the reaction Ni(CH2CHCH2)(Cp)* → Ni(CH2CHCH)(Cp)* + H* on Ni-terminated δ-Ni2Si(100) (axes b < a < c) | optB88-vdW//rev-vdW-DF2 (remark: the same calculation in rev-vdW-DF2 missed its lab check) | energy barrier for the surface reaction from the adsorbed initial state 0.53 eV | transition-state energy referenced to the vapour-phase reactant -2.57 eV
β-SiC, Ni substituting for Si, charge +2 | HSE06 (partly with r²SCAN force constants) + T-matrix (remark: not checked against measurements; the defect's scattering is probably a little low; a weak resonance can come from the cell's size; from a small supercell, whose images affect the defect strongly) | resonant frequency of phonon–defect scattering 6.1 THz
α-quartz SiO2(0001) with 9.7 geminal silanols per nm², ordered monolayer of the aminosilane C16H37NSi (O-H* + R-SiMe2(NMe2) → O-SiMe2R* + HNMe2, R = dodecyl), 1.95 molecules per nm², 2 per cell | rev-vdW-DF2 | no. of gauche bonds in tails 0 per cell | mean count of surface attachment bonds 1 per molecule | mean molecule–substrate silicon–oxygen bond distance 1.71 angstrom
GaAs in No. 216, screw-oriented perfect dislocation, Burgers vector 1/2⟨110⟩, line along ⟨110⟩, core structure: shuffle set, in the middle of a six-membered ring, dipole array with cores 20 Å apart | r2SCAN meta-GGA (remark: not checked against measurements) | shortest Ga-As bond length at the dislocation core 2.38 angstrom | maximum Ga–As bond length at the dislocation core 2.71 angstrom
CuAl in No. 12, (201) surface, outer planes as cut: AlCu/Al/Cu2/Cu at depths of 0.0/0.1/0.7/0.8 Å, axes: 12.1 × 4.1 × 6.9 Å | RPBE//rev-vdW-DF2 (remark: not checked against measurements) | E_surf (at mid-range chemical potentials) 1.13 J/m2
CaF₂ in No. 225, As substituting for F, with the pure elements as reservoirs | HSE06 hybrid DFT (remark: a lower state may be missing; an unsure finite-size correction; not checked against measurements) | formation energy at the VBM for charge state +6 -7.52 eV
bare amorphous HfO₂ surface, etch step ClF3(g) → ClF (near the surface, with no covalent bond to it) + F (on 1 Hf) + F (on 1 O) (ClF3 breaking its Cl-F bond), 1.19 nm² cell | r²SCAN+rVV10 (remark: not checked against measurements; no saddle was found; one patch of a glass that a learned potential made) | activation barrier relative to the initial state 0.00 eV
an O vacancy near the interface of HfO2/SiO2 on Si0.75Ge0.25(001) strained to Si, 1.2 Å into the amorphous SiO2 from interface 1, the upper (001) face of Si0.75Ge0.25 against SiO2, total charge 0, reaction: Si-Si + H2 → Si-H + H-Si | r2SCAN meta-GGA (remark: one path at one site in one model; only H's modes are counted; not checked against measurements) | ΔZPE of the forward barrier for H -0.038 eV | ZPE(TS) − ZPE(initial state), D isotope -0.027 eV | ΔZPE of the reverse barrier with hydrogen -0.119 eV | ΔE_ZPE,rev (D) -0.084 eV | ZPE correction to the reaction energy (H) 0.082 eV | reaction ZPE change, products minus reactants, with D 0.058 eV
bare copper(111), (cyclopentadienyl)tris(dimethylamido)hafnium adsorbed on a full inhibitor layer of trichloro(propyl)silane (bound by Si(nPr)Cl3 → SiC3H7Cl2* + Cl*; 2.0 per nm²), 1.48 nm² cell | transition-state theory on optB88-vdW//r²SCAN+rVV10 (remark: not checked against measurements; with estimated vibrations) | k_B T² d ln k_des/dT for molecular desorption at 250 °C 0.95 eV | log10 of the rate constant for non-dissociative desorption in s⁻¹ at 150 °C 7.8 | log10 of the rate constant for non-dissociative desorption in s⁻¹ at 250 °C 10.0 | log10 of the rate constant for non-dissociative desorption in s⁻¹ at 350 °C 11.4
reaction Rh(acac)(CO)2(g) + 1/2 [Al(N(CH3)2)3]2(g) → RhAl(s) + CH3CCC(CH3)O(g) + 1/2 HN(CH3)2(g) + 5/2 CH3NCH2(g) + 2 CO(g) + 1/2 H2(g) + H2O(g), acac: acetylacetonate | rev-vdW-DF2 (remark: this method missed its lab check, putting depositions too far uphill) | ΔE_el for the reaction 5.78 eV | Gibbs free energy of reaction at 200 °C and 1 bar partial pressure of each gas 0.55 eV | Gibbs free energy of reaction at 300 °C and 1 bar partial pressure of each gas -0.43 eV | Gibbs free energy of reaction at 400 °C and 1 bar partial pressure of each gas -1.40 eV
rutile SnO2 in P42/mnm, Ge on Sn's site, neutral, 1e20 defects/cm³, averaged over directions | HSE06 (partly with r²SCAN force constants) + T-matrix and Boltzmann transport (remark: the same calculation in r2SCAN missed its lab check) | lattice thermal conductivity at 300 K with a boundary scattering length of 20 nm 11.5 W/m-K | lattice thermal conductivity at 300 K with a boundary scattering length of 100 nm 21.7 W/m-K | lattice thermal conductivity at 300 K with a boundary scattering length of 1000 nm 34.4 W/m-K
gaseous Al(GeH3)Cl2, name: dichloro(germyl)aluminium | CCSD(T)//ωB97X-D3(BJ) (remark: not checked against measurements) | vertical IE 10.43 eV | adiabatic ionization energy (AIE) 9.46 eV | EA_v 0.19 eV | EA (adiabatic) 1.26 eV | anion VDE 2.28 eV
clean NiSi(010) (Pnma setting, b the shortest axis), Cl atom (bonded to Si of the surface) of reacted WOCl4 (split into Cl3OW (on Ni and Si) and Cl (on Si)), coverage 0.89 per nm² | RPBE ΔSCF on r²SCAN+rVV10 geometries (remark: not checked against measurements; the thin slab distorts; the surface is metastable, as it has a lower form; other products may be lower) | BE(Cl 2p3/2) + Φ(adsorbate-free surface) − BE(Cl 2p3/2, Cl bonded to W in WOCl₄ gas) -2.90 eV
surface reaction Al(CH₃CH(CH₂)CH₃)Br₂(ads) → Al(CH₃CH(CH₂)CH₃)Br(ads) + Br(ads) on aluminum-terminated Al₃Ti(110) | optB88-vdW//rev-vdW-DF2 (remark: the same calculation in rev-vdW-DF2 missed its lab check; the top lies below the separated reactants or products) | energy barrier for the surface reaction from the adsorbed initial state 0.10 eV | transition-state energy referenced to the vapour-phase reactant -1.93 eV
RuAl in Pm-3m, Fe on Ru's site | RPBE | μ_Fe of the defect atom (local, > 0 if aligned with the cell moment) 2.48 μB
ZnO, pair made of Mg substituting for Zn and H in an interstitial position, charge +1, Cs symmetry, local vibrational mode: the 3rd highest of 7 found about its light atoms, a bend or wag of H across its bond to O | HSE06 at r²SCAN's lattice | harmonic vibrational frequency 649 1/cm